DFT results

We ran DFT-PBEsol on ZrTaAlC (P-3m1, no. 164) and found that its heat of formation is -0.63 eV per atom.
When InBiSe (P21/m, no. 11) is calculated with DFT (LDA), the B0 is 24 GPa.